DFT results

LiBeN (space group F-43m); TASK; theoretical excess of the least direct gap over the band gap in TASK 2.62 eV
Mn3Ge2O(PO4)6 (space group R-3); r²SCAN+U; net moment 0.00 μB per atom
monoclinic CaSr₂Li₄Si₂N₆ (space group Cm); r2SCAN; energy of formation -1.07 eV per atom
monoclinic InH₂F₅ (space group P2₁/m), (001) slab; HSE06, as a correction to r²SCAN+rVV10; ionisation energy by HSE06 11.63 eV; electron affinity by HSE06 at the most stable face 4.48 eV
triclinic Sr₃Ge₂As₄ (space group P1̄); r2SCAN; energy of formation -0.90 eV per atom
cubic Ni₅Co₂₄ (space group I4̄3m); r2SCAN; largest atomic moment 1.97 μB; magnetisation 1.74 T; size of the spin polarisation at Fermi level 76 %; lead of parallel spins over the best other order 182 meV per magnetic atom
orthorhombic SnRu₂Tm₂ (space group Fdd2); r2SCAN; energy of formation -0.44 eV per atom
tetragonal SnIn₂ZnP₄ (space group I4̄2m); r²SCAN+rVV10; volume 23.9 Å³ per atom
tetragonal ordered Sc₂Mg₀.₅Zn₀.₅Cu₂ (space group P4/m); r2SCAN; theoretical band gap 0.00 eV
cubic V₂Zn₂Cu₃CaO₁₂ (space group Pn3̄); r2SCAN; volume 9.8 Å³ per atom
rhombohedral SnPt₆Hf (space group R3̄m); r2SCAN; bulk modulus 232 GPa
monoclinic CuAl₂O₄H (space group Cm); HSE06; theoretical band gap 3.60 eV
Cu3OCl2 (space group Imm2); r2SCAN; net moment 0.17 μB per atom
cubic Ga₆InCu₄Ni₄Nb (space group P4̄3m); r²SCAN+rVV10; density 8.82 g/cm³; energy above competing phases 172 meV/atom; cohesive energy 4.13 eV/atom; states at Fermi level 0.27 per eV per atom
two-layer pseudowollastonite (monocalcium silicate); r2SCAN; theoretical band gap 5.45 eV
LiMg3NiO5 (space group Cm); r²SCAN+U; energy of formation -2.41 eV per atom